According to r2SCAN+rVV10, RaPtBi (P-6m2) has a net magnetic moment μ of 0.0 μ_B/atom.
At the PBEsol, with the gap widened to HSE06's level, NiAs-type BaO (P63/mmc) (carriers: electrons) shows an ion-clamped dielectric constant (Eg increased to the HSE06 value) of 4.0 and a static dielectric constant with the band gap corrected to the HSE06 value of 32.7.
At the r2SCAN+rVV10 level, the (001) surface of NaGaSb4 (Pnma) (remark: may be polar) shows a surface energy γ of 0.6 J/m2.
According to HSE06+D3, GaCd2CuTe4 (I-42m) has a theoretical smallest valence-to-conduction band separation at the same k-point of 1.51 eV, a theoretical fundamental gap including spin–orbit effects of 1.23 eV, a theoretical density of 6.06 g cm⁻³ and an energy above the convex hull of competing phases of 22 meV/atom.
At the AMSET without the carriers' screening of phonons (r2SCAN's bands fitted to HSE06's, with spin-orbit coupling) level, CeBa2S4 (Pbam) shows a POP share of the total electron scattering rate at 900 K (pure crystal) of 99 %, an n-type power factor anisotropy at 900 K (AMSET, best-axis peak over worst-axis value at the same doping) of 18.8, a (S²σ)_max along the best-performing axis (n-type, T = 900 K, AMSET) of 1.3 μW/(cm K²), a σ (AMSET, ne = 10¹⁹ cm⁻³, T = 900 K) of 0.00 S/cm and an AMSET carrier mobility at an n-type doping level of 10¹⁹ cm⁻³ and T = 900 K of 0.0 cm²/(V s).
At the phonons alone in r2SCAN, at 300 K level, Zr2SiSe (P63/mmc) (spin-orbit: if heavy) shows a r2SCAN electron-phonon resistivity at 300 K, SOC-corrected where applicable of 28.47 micro-ohm cm and an electron mean free path λ at 300 K (r2SCAN, with any SOC correction) of 11.0 nm.
According to r2SCAN+rVV10, Y3Se4 (C2/m) has a net magnetic moment μ of 0.0 μ_B/atom.
At the DFT-HSE06 level, TiSi3C4 (P3m1) shows a theoretical smallest valence-to-conduction band separation at the same k-point of 2.20 eV, a theoretical density of 3.42 g cm⁻³ and an energy above the convex hull of competing phases of 262 meV/atom.
At the DFT-r2SCAN level, a CuNb3(104) slab (P4/nmm) shows a workfunction of 4.4 eV.
At the DFT-r2SCAN level, AlFeBi2O6 (P21) shows a theoretical density of 7.76 g cm⁻³, an energy above the convex hull of competing phases of 44 meV/atom and an atomization energy per atom of 4.84 eV/atom.
According to r2SCAN+U, NaAgCo2O4 (P-3m1) has a V/N of 10 A^3/atom.
At the DFT-r2SCAN level, ScCsBr4 (P-1) shows a κL along the highest-κ direction at 300 K (r2SCAN, BTE) of 0.47 W/(m·K).